DFT results

r²SCAN predicts that the (11-20) surface of V2AlN [P63/mmc] (7.1 Å film) has a density of states within about 0.2 eV of the Fermi energy of 0.736 states/eV per atom.
HISS gives a neutral Al vacancy in Cu2ZnAlTe4 [I-42m] (32-atom cell) a density of states within about 0.4 eV of the Fermi energy of 0.441 states/eV per atom.
BLYP gives a neutral vacant Ge site (Va_Ge) in CrGeO4 [I41md] (36-atom simulation cell, with respect to the elemental phases) (remark: doubtful: it includes the strain energy of another functional's geometry) a defect formation enthalpy ΔH_f of 5.74 eV.
PET-MAD-S 1.6 (machine-learned potential) gives Sr8Mg [I4/mmm] a volume per atom of 52.0 A^3/atom.
r²SCAN gives Ba2HfZrF12 [C222] (remark: doubtful: two programs disagree under PBEsol) a m_e* of 8.31 m_0.
EV93 predicts that the GdAl2Si2 (11-20) surface [P-3m1] (slab thickness = 8.3 Å) has a magnetization M of 1.48 μB per atom.
HSE06 gives the (10-10) surface of SrSiV2O8 [P-3] (4.6 Å film) a calculated direct band gap of 3.705 eV.
r2SCAN+rVV10 predicts that the (11-20) surface of CaZnGe [P63/mmc] (8.5 Å film) has an EA of 3.39 eV.
B3PW91 predicts that a substitutional P impurity at the O site (P_O) (site 2 of 4) in CaAl2O4 [P21/m] (P doping level: 3.12%) has a calculated energy gap between occupied and unoccupied states of 2.474 eV, a net μ_spin per cell of 1 μ_B and a largest local magnetic moment (spin contribution) of 0.351 μ_B.
PBEsol gives a neutral Si vacancy (site 4 of 6) in NbSi3C4 [Pm] (32-atom cell, from the pure elements) a defect formation enthalpy ΔH_f of 4.46 eV.
HSE06 gives a substitutional Cd impurity at the Li site (Cd_Li) in Li2SrSnSe4 [I-42m] (1 in every 8 substituted) a calculated largest energy gap near the Fermi level of 2.385 eV and a calculated energy gap between occupied and unoccupied states of 0.000 eV.
PBEsol predicts that a substitutional Zn impurity at the Pt site (Zn_Pt) in Ir2Pt [Cmcm] (1 in every 12 substituted) has a density of states within about 0.4 eV of the Fermi energy of 1.108 states/eV per atom.